DFT results

β-Si3N4(0001) with 6.0 NH2 and 6.0 NH per nm², surface N atom (bonded to 2 H and Si, and to Ti of the adsorbate; donating an H bond to N; level with the adsorbate-free surface's top heavy atom) beside intact adsorbed Ti(OMe)4, coverage 0.67 per nm² by HSE06 ΔSCF on r²SCAN+rVV10 geometries (remark: its lab check passed, but had no case like this) -> N 1s core-level binding energy (CLBE, from the surface's pre-adsorption vacuum level, aligned to one measured peak) 402.42 eV, E_B(N 1s) − E_B(substrate N 1s) 1.98 eV
Cu in Fm-3m, randomly placed Ta atoms on Cu sites, 2.9 per 100 lattice sites by r²SCAN on PBEsol geometries -> approximate Cu share of the projected DOS at the Fermi level 86 %, approximate Ta share of the projected DOS at the Fermi level 14 %
amorphous In-Ga mixed oxide with a molar In-to-Ga ratio of 3:1, O atom (bonded to 3 In and 1 Ga; 3.74 Å from the defect) at an O vacancy holding two H (charge +2; as one H on metal and a hydroxyl; the missing O was bonded to 3 In and 1 Ga; nearest metals Ga at 2.0 Å, In at 2.1 Å, In at 2.2 Å, In at 2.4 Å and In at 3.6 Å) by HSE06 on r²SCAN geometries (remark: such values missed their lab check; a learned potential made the glass) -> ¹⁷O quadrupolar coupling constant C_Q 2.17 MHz
hexagonal MoSi2(10-11) surface reaction SiH4(ad) + I(ad) → SiH3(ad) + HI(ad) (Si termination) by RPBE//rev-vdW-DF2 (remark: the surface itself rearranges; only an estimate, as no saddle converged) -> activation barrier with respect to the separately adsorbed reactants 1.56 eV
O_i near the a-HfO2/a-Al2O3 interface, in a-HfO2 3.2 Å from interface 2, nearest neighbours 1 Al + 1 Hf + 1 O when q = +2, 1 Al + 2 Hf when q = -2 by TASK (remark: one site in one model; the glass itself may hold the carrier; the same calculation in HSE06 missed its lab check) -> trap energy E_T − E_V for the +1/0 transition, with respect to the a-HfO2 valence band 0.66 eV
ligand-exchange pathway from AlF3 + BBr3 to AlBrF2 + BBr2F in the gas phase by transition-state theory with Eckart tunneling on ωB97M-V//ωB97X-D3(BJ) (remark: not checked against measurements; in ωB97M-V at 300 °C it's limited by collisions, so only an upper bound; overstated, as the saddle lies below the reactants) -> common logarithm of the limiting high-pressure reaction probability per collision at 100 °C 0.0, common logarithm of the limiting high-pressure reaction probability per collision at 200 °C 0.0, common logarithm of the limiting high-pressure reaction probability per collision at 300 °C 0.0, common logarithm of the limiting high-pressure reaction probability per collision at 400 °C -0.1
hydroxylated (0001) surface of wurtzite ZnO with 5.6 bridging OH groups per nm², surface Zn atom (bonded to 4 O; 1.3 Å below the adsorbate-free surface's top heavy atom; one of 2 alike) beside the adsorbed product of the step O-ZnEt* + N2O → O-Zn(OEt)* + N2 (earlier: ZnEt2 binds at O-H and loses Et as C2H6), areal coverage of 0.92 per square nanometer by PBEsol ΔSCF on r²SCAN+rVV10 geometries (remark: its lab check passed, but had no case like this; the slab has an unscreened polarization field; the slab's own field lowers the top's lines by roughly 0.2 eV against the substrate's; its calibration, in a metal, may not carry over; the product may have lower forms) -> Zn 2p3/2 core-level binding energy (CLBE, from the surface's pre-adsorption vacuum level, aligned to one measured peak) 1024.38 eV
CuCl2(001), reaction Cu(NMe2)* + Cl* + HNMe2(g) → Cu(NMe2)2* + HCl(g) at a top Cu atom (originally bonded to 4 Cl), 1.67 nm² cell by RPBE//r²SCAN+rVV10 (remark: not checked against measurements; a lower magnetic state may exist; a state may be metastable; another spin state is close in energy; its electronic state is in doubt) -> reaction energy ΔE for taking up the ligand 1.23 eV
H-decorated V_O near the interface between Al2O3 and GaN(0001), GaN(0001)/a-Al2O3, Ga face, interface 1, distance 1.1 Å into a-Al2O3 by r2SCAN meta-GGA (remark: one site in one model; includes a wider rearrangement of the stack; not checked against measurements) -> binding energy of H relative to a free H atom (positive if bound), charge state +1 before and after binding 3.57 eV, binding energy relative to an isolated H atom with the Fermi level at the conduction band minimum of GaN (positive = bound) 2.97 eV
reaction Sc(MeCp)3(g) + SiH3Cl(g) → ScSi(s) + 3 cyclo[C(CH2)CHCHCHCH](g) + 5/2 H2(g) + HCl(g) by r²SCAN+rVV10//rev-vdW-DF2 (remark: this method missed its lab check, putting depositions too far uphill) -> reaction energy (electronic) 6.90 eV, reaction Gibbs energy at 200 °C with all gaseous species at partial pressures of 1 bar 3.43 eV, reaction Gibbs energy at 300 °C with all gaseous species at partial pressures of 1 bar 2.82 eV, reaction Gibbs energy at 400 °C with all gaseous species at partial pressures of 1 bar 2.21 eV
protolytic ligand substitution of AlCl3(g) with CH3C(O)OH(g) that produces Al(CH3C(O)O)Cl2(g) and releases HCl(g) by r²SCAN-D4//ωB97X-D3(BJ) (remark: the same calculation in ωB97M-V missed its lab check on activation energies) -> activation enthalpy at 298 K relative to the separated reactants on the singlet surface -38.7 kJ/mol
gas-phase dissociative ionization e⁻ + Pt(C2Me2)(CO)2 → Pt(CO)2⁺ + MeC≡CMe + 2 e⁻, C2Me2: 2-butyne by PBE0-D3(BJ)//ωB97X-D3(BJ) (remark: not checked against measurements) -> 0 K thermochemical threshold energy 10.40 eV
H_i near the a-La2O3/a-SiO2 interface, 5.5 Å from interface 1 in a-La2O3, coordinated by 1 La and 1 O in the +2 charge state and by 4 La in the -1 charge state by HSE06 hybrid DFT (remark: one site in one model; a metastable level; the glass itself may hold the carrier; includes a wider rearrangement of the stack; the H stays a proton, with its electrons on the stack's own atoms; not converged with the cell's size; its depth differs with its charge; this method missed its lab check; includes rebonding) -> vertical defect level above the valence band edge of amorphous La2O3, charge state 0 to +1 3.06 eV, energy gained by relaxing the defect in charge state +1 from the geometry of charge state 0 1.42 eV, mass-weighted structural difference between the equilibrium geometries in charge states +1 and 0 25.8 amu^½ Å
α-cristobalite SiO2(101) with 4.9 NH2 per nm², etch step (*O)3Si(OH) + H2O(g) → (*O)2Si(OH)2 + *OH (H2O breaking the Si-O back bond), 1.63 nm² cell by r²SCAN+rVV10 (remark: this method missed its lab check on barriers; a higher saddle may lie on the way; the surface is metastable, as it has a lower form) -> activation energy E_a with respect to the adsorbed reactant state 1.73 eV, barrier height relative to the separated reactants 1.15 eV, E_a,rev 1.29 eV
reaction Mo(cyclo[CCHCHCHCH])* → Mo* + cyclo[CCHCHCHCH]* on Mo/N-terminated β-Mo2N(001) by harmonic transition-state theory on rev-vdW-DF2 (remark: this method missed its lab check on barriers; DFT didn't follow the whole path) -> base-10 logarithm of the forward reaction rate constant in s⁻¹ at 200 °C -2.6, base-10 logarithm of the forward reaction rate constant in s⁻¹ at 300 °C 0.3, base-10 logarithm of the forward reaction rate constant in s⁻¹ at 400 °C 2.3, log10 of the backward rate constant in site⁻¹ s⁻¹ at 300 °C and unit coverages 4.6
the reaction Cu(hfac)(cod)* → Cu(hfac)* + cod* on Al-terminated θ-CuAl2(001) precovered with 21.9 Cu per nm², 1.83 nm² cell, cod: 1,5-cyclooctadiene, hfac: hexafluoroacetylacetonate by r²SCAN+rVV10//rev-vdW-DF2 (remark: the same calculation in rev-vdW-DF2 missed its lab check on clean surfaces' barriers; the barrier may be far too high, as the path may not begin at the reactant's lowest pose; counts from the reactant's rearranged layer; the top may be too high, as its layer is in a higher form than the reactant's; the layer is metastable; only an estimate, as no saddle converged; it binds differently on the clean surface) -> coverage-induced shift of the transition-state energy from its clean-surface value, both relative to the gas phase -0.11 eV
ordered In0.25Al0.75As in P-43m, Pd atom occupying an In lattice site, atomically ordered alloy by DD-RSH-CAM (remark: less sure for a partly filled d or f shell; a charge may not be stable) -> charge-state transition level (2-/3-) referenced to the VBM 2.24 eV, charge-state transition level (2-/3-) under the CBM 0.02 eV
Mo_i in amorphous Zr2Al2O7, q = +3 e, Fermi level in mid-gap, arithmetic mean over the global-minimum sites of the cells by PBEsol on r²SCAN geometries (remark: not checked against measurements; a learned potential made the glass) -> E_sol vs. bulk Mo 0.92 eV
amorphous In-Ga-Zn oxide (In:Ga:Zn = 3:1:1), In atom (bonded to 4 O; to 5 O without the defect; 2.25 Å from the defect) at an O vacancy with one H 2.7 Å away (charge -1; as H on metal; the missing O was bonded to 4 In; the metals nearest to the vacant site are In at 1.9 Å, In at 2.3 Å, In at 2.6 Å, In at 2.7 Å and In at 2.8 Å) by HSE06 on r²SCAN geometries (remark: such values missed their lab check, which had only other elements; a learned potential made the glass; it may ionize in a larger cell; metals trap two of the electrons, and in HSE06 such forms are almost never as stable as charge +1) -> ¹¹⁵In quadrupolar coupling constant C_Q -377 MHz
amorphous In-Zn mixed oxide with a molar In-to-Zn ratio of 2:1, O atom (bonded to 3 In and 1 Zn; 3.32 Å from the defect) at an O vacancy (charge +2; the missing O was bonded to 2 In and 1 Zn; nearest metals In at 2.4 Å, Zn at 2.6 Å, In at 2.8 Å, In at 3.0 Å and In at 3.1 Å) by LAK on r²SCAN geometries (remark: such values missed their lab check; a learned potential made the glass; the sign means little, as η is near 1) -> ¹⁷O quadrupolar coupling constant C_Q -2.23 MHz
Ge dangling bond (backed by three O) after F addition, near the GeO2/Ge(111) interface, distance from interface 2 into the amorphous GeO2: 5.9 Å by r2SCAN meta-GGA (remark: one site in one model; the site was built around H, so may be tight; a lower structure may be missing; not checked against measurements) -> binding energy of F relative to a free F atom (positive if bound), charge state 0 before and after binding 5.31 eV, energy required to remove F as a free atom with E_F at the bottom of the Ge conduction band 5.27 eV
Hf0.5Zr0.5O2 with the monoclinic P21/c structure, Tm acceptors on 6.25% of the cation sublattice, O-site vacancies (1.56%) providing charge compensation, fully relaxed, single Hf15Zr15Tm2O63 SQS by r²SCAN+rVV10 -> Bader charge of Tm (average) 2.21 e, Bader charge of Hf (average) 2.72 e, Bader charge of Zr (average) 2.68 e, Bader charge of O (average) -1.36 e
amorphous In-Ga-Zn oxide (In:Ga:Zn = 2:1:3), O atom (of a hydroxyl; neighbours Zn at 2.05 Å (which has 5 O), Zn at 2.06 Å (5 O), In at 2.21 Å (6 O); H at 0.985 Å; 0.98 Å from the defect) at interstitial H (charge -1; as a hydroxyl; nearest metals In at 2.3 Å, In at 2.5 Å, Zn at 2.5 Å, Zn at 2.6 Å and Zn at 2.7 Å) by r2SCAN meta-GGA (remark: such values missed their lab check; a learned potential made the glass; metals trap two of the electrons, and in HSE06 such forms are almost never as stable as charge +1) -> ¹⁷O quadrupolar coupling constant C_Q -5.38 MHz, EFG asymmetry parameter η 0.17
wurtzite-structure GaN containing 8.33 at.% zinc and 8.33 at.% silicon relative to total cations, (0001) layer under equibiaxial strain of 0%, one Ga40Zn4Si4N48 special quasi-random cell, domain-wall-free polarity inversion through the h-BN-like layered structure by r2SCAN meta-GGA (remark: not checked against measurements) -> transition-state energy for polarization switching, relative to the initial polar state 548.3 meV per formula unit, ΔE between final and initial polarization states, E_final − E_initial, with dopants kept on their original sites 0.7 meV per formula unit, half of the polarisation reversal 2P_s along the c-axis 135.0 μC cm⁻²